| formula | system | theory | remark | ΔG°(25 °C) [kJ/mol] |
|---|---|---|---|---|
| the aqueous conversion of [Hf(C8H4O4)(OH)2(H2O)3] (distorted pentagonal bipyramidal, singlet, ligand bound by 2 carboxyl O) to [Hf(C8H4O4)(OH)2(H2O)2] (octahedral, singlet, ligand bound by 2 carboxyl O) | balanced by liquid water; ligand, in any protonation state: phthalate | LC-ωPBE-D3(BJ)/SMD//B3LYP-D4 with no outer waters | not checked against measurements | -19.7 |
| aqueous conversion of [Zr(C3H6NO3)(OH)3(H2O)] (distorted octahedral, singlet, ligand bound by 1 amine N and 1 carboxyl O, protonated at alcohol O) to [Zr(C3H6NO3)(OH)3(H2O)2] (octahedral, singlet, ligand bound by 1 carboxyl O, protonated at alcohol O) | balanced by liquid water; ligand, in any protonation state: L-serinate | PBE0-D3(BJ)/SMD//B3LYP-D4 with no outer waters | not checked against measurements | 16.2 |
| aqueous conversion of [Ce(CO3)(H2O)7]⁺ (capped square antiprismatic, doublet, ligand bound by 2 O) to [Ce(CO3)(H2O)6]⁺ (dodecahedral, doublet, ligand bound by 2 O) | balanced by liquid water; ligand, in any protonation state: carbonate | LC-ωPBE-D3(BJ)/SMD//B3LYP-D4 with no outer waters | not checked against measurements | -6.8 |
| the aqueous conversion of [Ti(NH3)(OH)4(H2O)] (distorted octahedral, singlet) to [TiO(NH3)(OH)2] (tetrahedral, singlet) | balanced by liquid water | r2SCAN-D4/SMD//B3LYP-D4 with no outer waters | not checked against measurements | 11.9 |
| the aqueous conversion of [Ca(C6H4O2)(OH)(H2O)5]⁻ (distorted dodecahedral, singlet, ligand bound by 2 phenolic O) to [Ca(C6H4O2)(OH)(H2O)5]⁻ (pentagonal bipyramidal, singlet, ligand bound by 1 phenolic O) | ligand, in any protonation state: catecholate | r2SCAN-D4/SMD//B3LYP-D4 with no outer waters | not checked against measurements | -1.9 |